Compound; Symmetry; Theory; Result
CuAu-I ordered InGaAs2; P-4m2; HSE06; "complexity factor of the electrons in HSE06 0.9; electron mass in HSE06, in the lightest direction 0.04 mₑ; electron mass in HSE06, in the heaviest direction 0.05 mₑ; least vertical distance from the electrons' band to the next, near its edge, in HSE06 1.31 eV; assured complexity factor of the electrons in HSE06 0.9; assured density-of-states mass of the electrons in HSE06 0.04 mₑ"
Zn4BeS5; I-4m2; HSE06; "complexity factor of the electrons in HSE06 1; electron mass in HSE06, in the lightest direction 0.23 mₑ; electron mass in HSE06, in the heaviest direction 0.27 mₑ; least vertical distance from the electrons' band to the next, near its edge, in HSE06 0.33 eV; assured complexity factor of the electrons in HSE06 1; assured density-of-states mass of the electrons in HSE06 0.24 mₑ"
beta-gallium sesquioxide; -; HSE06; "complexity factor of the electrons in HSE06 1; electron mass in HSE06, in the lightest direction 0.27 mₑ; electron mass in HSE06, in the heaviest direction 0.28 mₑ; assured complexity factor of the electrons in HSE06 1; assured density-of-states mass of the electrons in HSE06 0.27 mₑ; least vertical distance from the electrons' band to the next, near its edge, in HSE06, up to 5 eV 3.39 eV"